DFT results

| compound | symmetry | theory | lightness in the CIE L*a*b* color space | a* | color parameter b* | C*$_{ab}$ |
|---|---|---|---|---|---|---|
| Sr$_3$Au$_4$Ge$_4$ | No. 71 | r2SCAN | 75 | -4 | 7 | 9 |
| Pd$_2$HfSn | No. 59 | r2SCAN | 75 | 3 | 1 | 3 |
| TiCoRuZn | No. 216 | r2SCAN | 78 | -1 | -1 | 2 |
| Pa$_2$H$_5$ | No. 72 | r2SCAN | 74 | 6 | 15 | 17 |
| CaPdPtAl$_2$ | No. 129 | r2SCAN | 85 | 1 | 6 | 6 |
| ScCoAl | No. 189 | r2SCAN | 80 | -2 | 0.00 | 2 |
| Y3Ir3Zn | Cmcm | r2SCAN | 76 | 1 | 3 | 4 |
| TaRuS4 | Amm2 | r2SCAN+rVV10 | 70 | -5 | 7 | 9 |
| Cu$_2$Au$_5$Zn | No. 139 | r2SCAN | 84 | 4 | 15 | 16 |
| Sc$_6$GeAs$_3$S$_2$ | No. 12 | r2SCAN | 68 | -1 | 0.00 | 1 |
| Cu$_2$InSnS$_4$ | No. 121 | r2SCAN | 54 | -8 | -6 | 10 |
| Ba2MgIn3Sn4 | P-4m2 | r2SCAN | 81 | -1 | -2 | 3 |
| CaIr$_2$In$_5$ | No. 71 | r2SCAN | 79 | -1 | 7 | 7 |
| Ti$_2$MoAu$_2$ | No. 65 | r2SCAN | 82 | -2 | 4 | 4 |
| CaPd$_4$SnP$_2$ | No. 123 | r2SCAN | 75 | 3 | 16 | 17 |
| MgPdSn | No. 189 | r2SCAN | 81 | -1 | 1 | 1 |